Calculated properties

HSE06 ΔSCF on r²SCAN geometries gives an O atom (neighbours In at 2.10 Å (which has 6 O), In at 2.15 Å (6 O), In at 2.18 Å (5 O), In at 2.45 Å (6 O); 2.57 Å from the defect) at interstitial H (charge -1; as H on metal; nearest metals In at 1.9 Å, In at 2.0 Å, In at 2.8 Å, In at 3.3 Å and In at 3.6 Å) in In2O3 in the amorphous state (remark: not checked against measurements; a learned potential made the glass; usually not the lowest form at this charge; without the cell's charged background, about 0.2 eV higher per unit of positive charge) an O 1s core-level shift (CLS) from the mean O binding energy in the pristine film of -0.74 eV.
HSE06 ΔSCF predicts that an O atom (bonded to 1 H at 0.99 Å and 2 Al at 1.77 to 1.99 Å; bonded to the added H; 4.1 Å into the amorphous Al2O3 from the interface) at an O vacancy with added H (charge +3; 3.4 Å into the amorphous Al2O3 from the interface) in a stack of amorphous Al2O3 on amorphous InGaZnO4 (remark: atoms' shifts narrowly missed their lab check; one small model of the interface; includes a wider rearrangement of the stack; atoms move off their sites; the passivant doesn't stay bonded at the defect) has an O 1s BE shift (reference: mean peak position inside the amorphous Al2O3, defect absent) of 1.52 eV.
HSE06 ΔSCF on r²SCAN+rVV10 geometries predicts that a surface O atom (bonded to H and 2 La, and to Al of the adsorbate; donating an H bond to O; 0.2 Å above the adsorbate-free surface's top heavy atom) beside the adsorbed product of the step O-H* + AlMe2Cl → O-AlMeCl* + CH4 on hydroxylated hexagonal La2O3(0001), with 10.0 OH per nm² (coverage 0.83 per nm²) (remark: its lab check passed, but had no case like this; one of several forms of this termination; the surface is metastable, as it has a lower form; the substrate's O line converged slowly; the product may have lower forms; a little less sure, as it converged slowly) has an O 1s BE shift from the substrate signal of 3.16 eV.
all-electron r²SCAN ΔSCF on r²SCAN+rVV10 geometries gives an O atom (bonded to 2 C) of gaseous tetrahydrofuran (THF) (free molecule) a ΔBE(O 1s) vs. gas-phase H2O (reference O bonded to 2 H) of -1.92 eV.
r²SCAN ΔSCF gives an O atom (neighbours Ga at 1.86 Å (which has 4 O), Ga at 1.88 Å (4 O), Ga at 1.91 Å (4 O); 3.26 Å from the defect) at an O vacancy holding one H (charge +1; as H on metal; the missing O was bonded to 3 Ga; nearest metals Ga at 1.9 Å, Ga at 2.1 Å, Ga at 2.1 Å, Ga at 3.0 Å and Ga at 3.2 Å) in Ga2O3 in the amorphous state (remark: not checked against measurements; a learned potential made the glass; without the cell's charged background, about 0.2 eV higher per unit of positive charge) an O 1s core-level shift (CLS) from the mean O binding energy in the pristine film of 0.35 eV.
HSE06 ΔSCF predicts that an O atom (bonded to 1 O at 1.44 Å and 2 Hf at 2.05 to 2.65 Å; 3.1 Å from the defect's centre; 0.3 Å into the monoclinic HfO2 from the interface) at Y on Hf's site (charge +1; 1.0 Å into the monoclinic HfO2 from the interface) in a stack of (001)-oriented monoclinic HfO2 on amorphous SiO2 (remark: atoms' shifts narrowly missed their lab check; one small model of the interface) has a ΔEB(O 1s) relative to the same atom in the defect-free system of 3.54 eV.
LAK ΔSCF on r²SCAN geometries gives an O atom (neighbours Ga at 1.83 Å (which has 4 O), Ga at 1.89 Å (4 O), Zn at 2.18 Å (5 O), In at 2.50 Å (6 O); 3.86 Å from the defect) at an O vacancy (charge +2; the missing O was bonded to 3 Ga; nearest metals Ga at 1.9 Å, Ga at 2.1 Å, Ga at 2.4 Å, Ga at 3.3 Å and Ga at 3.3 Å) in a-In–Ga–Zn–O with cation ratio In:Ga:Zn = 1:3:2 (remark: not checked against measurements; a learned potential made the glass; includes a lasting rearrangement of the glass; without the cell's charged background, about 0.2 eV higher per unit of positive charge) an O 1s core-level shift (CLS) from the mean O binding energy in the pristine film of 0.80 eV.
LAK ΔSCF on r²SCAN geometries predicts that an O atom (of a hydroxyl; neighbours Ga at 1.85 Å (which has 4 O), In at 2.35 Å (6 O), In at 2.49 Å (6 O); H at 1.013 Å; 1.01 Å from the defect) at interstitial H (charge +1; as a hydroxyl; nearest metals Ga at 2.4 Å, In at 2.8 Å, Ga at 2.8 Å, In at 3.0 Å and Ga at 3.1 Å) in amorphous In-Ga oxide (In:Ga = 1:2) (remark: a learned potential made the glass; without the cell's charged background, about 0.2 eV higher per unit of positive charge) has an O 1s core-level shift (CLS) from the mean O binding energy in the pristine film of 1.32 eV.
r²SCAN ΔSCF on r²SCAN+rVV10 geometries predicts that an O atom (bonded to C, and to Hf of the surface) of intact adsorbed HCOOH on monoclinic HfO2(-111) chlorinated to 2.3 terminal and 6.9 bridging Cl per nm² (adsorption density 0.76 nm⁻²) (remark: not checked against measurements) has an O 1s XPS chemical shift referenced to the O atom bonded to C in the free HCOOH molecule of 0.08 eV, an O 1s CLS in the initial-state approximation, relative to O bonded to C in isolated HCOOH molecules of 2.03 eV and a final-state term of ΔBE(O 1s) vs. gas-phase HCOOH (reference O bonded to C) of -1.95 eV.
r²SCAN ΔSCF gives an O atom (bonded to 1 Al at 1.71 Å and 2 Zr at 1.99 to 2.74 Å; bonded to the added Al; 2.1 Å into the monoclinic ZrO2(010) from the electrode's outer plane) at Al on Ti's site (1.0 Å outside the electrode's outer plane) in a stack of TiN(001)/m-ZrO2(010)/TiN(001) stack with 5.5 extra O atoms per nm² (remark: atoms' shifts narrowly missed their lab check; one small model of the interface; atoms move off their sites; the shift's zero is unsure by a few tenths of an eV) a binding-energy shift of the O 1s photoelectron line from its mean position in defect-free m-ZrO2(010) at 3–5.5 Å from the metal of -0.18 eV.
HSE06 ΔSCF on r²SCAN geometries predicts that an O atom (neighbours Zn at 1.86 Å (which has 3 O), In at 2.07 Å (4 O), In at 2.11 Å (5 O); 2.5 Å from the defect) at an O vacancy holding one H (charge +1; as H on metal; the missing O was bonded to 3 In and 1 Ga; nearest metals Ga at 1.7 Å, In at 2.4 Å, In at 2.4 Å, In at 2.8 Å and Zn at 3.5 Å) in amorphous In-Ga-Zn oxide (In:Ga:Zn = 5:1:6) (remark: not checked against measurements; a learned potential made the glass; without the cell's charged background, about 0.2 eV higher per unit of positive charge) has an O 1s core-level shift (CLS) from the mean O binding energy in the pristine film of 0.11 eV.
r²SCAN ΔSCF on r²SCAN+rVV10 geometries gives an O atom (in CH3AlClO3; bonded to H and O; accepting an H bond from O, donating an H bond to O) of the adsorbed product of the step O-AlMeCl* + O3 → O-AlCl(CH2-OOOH)* (earlier: AlMe2Cl monomer binds at O-H and loses Me as CH4) on α-cristobalite SiO2(101) surface with 4.9 single silanol groups per nm² (adsorption density 0.61 nm⁻²) (remark: not checked against measurements; the product may have lower forms; less sure, as electrons probably drifted into a level that the hole pulls down) a ΔBE(O 1s) vs. O bonded to O in O3(g) of -2.30 eV and a final-state part of ΔBE(O 1s) vs. O bonded to O in O3(g) of -1.86 eV.
r²SCAN ΔSCF gives an O atom (of a hydroxyl; neighbours Ga at 1.89 Å (which has 4 O), Ga at 1.94 Å (4 O); H at 0.968 Å; 0.97 Å from the defect) at interstitial H (charge +1; as a hydroxyl; nearest metals Ga at 2.5 Å, Ga at 2.6 Å, Ga at 3.1 Å, Ga at 3.4 Å and Ga at 3.5 Å) in gallium zinc oxide (amorphous, 5 Ga per 1 Zn) (remark: a learned potential made the glass; without the cell's charged background, about 0.2 eV higher per unit of positive charge) an O 1s core-level shift (CLS) from the mean O binding energy in the pristine film of 2.41 eV.
HSE06 ΔSCF on r²SCAN+rVV10 geometries gives an O atom (in C6H17HfN2O; bonded to H and Hf, and to Zr of the surface) of the adsorbed product of the step O-Hf(NEtMe)3* + H2O → O-Hf(NEtMe)2(OH)* + HNEtMe (earlier: Hf(NEtMe)4 binds at O-H and loses NEtMe as HNEtMe) on hydroxylated m-ZrO2(-111) at a bridging OH coverage of 4.5 nm⁻² (adsorption density 0.75 nm⁻²) (remark: not checked against measurements; the product may have lower forms) a ΔBE(O 1s) vs. gas-phase H2O (reference O bonded to 2 H) of -3.11 eV.
PBEsol ΔSCF on r²SCAN+rVV10 geometries predicts that an O atom (bonded to H and C, and to Ru of the surface; donating an H bond to O) of intact adsorbed 2,2,6,6-tetramethyl-3,5-heptanedione (enol) on bare Ru(0001) (coverage 0.63 per nm²) (remark: not checked against measurements) has a core-level O 1s binding-energy shift (relative to O bonded to H and C in gaseous Hthd, after adding the adsorbate-free surface's work function) of -1.09 eV.